DFT results

When RbSrTaO4 (space group P21/m) is calculated with r2SCAN shifted to the HSE06 gap, the real part of the refractive index for E ∥ b at 589 nm is 1.66, the 589 nm index of refraction with vibration direction nearly normal to (001) is 1.68 and the n (λ = 589 nm, E at 3° to a) is 1.73.
We ran r2SCAN shifted to the HSE06 gap on RbBi2(SeO3)F5 (space group P21/c) and found that its n (λ = 589 nm, E at 28° to a) is 1.85, its real part of the refractive index for E ∥ b at 589 nm is 1.92 and its refractive index (589 nm, 29° from c) is 1.92.